{"compound": "CaAgCrF6", "space_group": "P-31c", "method": "r2SCAN+U", "formation energy [eV per atom]": -3.00}
{"compound": "Ca₂InSn₂", "space_group": "P4/mbm, no. 127", "method": "r2SCAN", "formation energy [eV per atom]": -0.59}
{"compound": "MoRh₃Al₂", "space_group": "P4/mmm, no. 123", "method": "r2SCAN", "formation energy [eV per atom]": -0.81}
{"compound": "Ca₂La₂In₂N", "space_group": "I4₁/amd, no. 141", "method": "r2SCAN", "formation energy [eV per atom]": -0.84}
{"compound": "Ra2CuAmO6", "space_group": "I4/mmm", "method": "r2SCAN", "formation energy [eV per atom]": -2.29}
{"compound": "CaCuAl", "space_group": "P6̄2m, no. 189", "method": "r2SCAN", "formation energy [eV per atom]": -0.25}
{"compound": "Y₃Mg₃Rh₂Al", "space_group": "P6̄2m, no. 189", "method": "r2SCAN", "formation energy [eV per atom]": -0.48}
{"compound": "LaPd₇Bi₂", "space_group": "I4/mmm, no. 139", "method": "r2SCAN", "formation energy [eV per atom]": -0.41}